| compound | space group | theory | cross-section at the first peak of the Be K edge by the Bethe-Salpeter equation [Mb] |
|---|---|---|---|
| Li4BeN2 | Immm | the Bethe-Salpeter equation for an X-ray absorption spectrum (on r2SCAN's bands) | 3.600 |
| ammonium trifluoroberyllate (NH$_4$BeF$_3$) | P2$_1$/c, No. 14 | the Bethe-Salpeter equation for an X-ray absorption spectrum (on r2SCAN's bands) | 11.7 |